DFT results

Task: estimate the r²SCAN+rVV10 result for the reaction [C6H6N]* + GaCl3 → Cl* + [C6H6N]GaCl2 at a full inhibitor layer of aniline (bound by aniline + OH* → C6H6N* + H2O; 4.2 per nm²) on amorphous HfO2 with 6.7 OH per nm² (1.19 nm² cell) (remark: not checked against measurements; one patch of a glass that a learned potential made).
Answer: ΔEr for non-interacting reactants going to non-interacting products -0.15 eV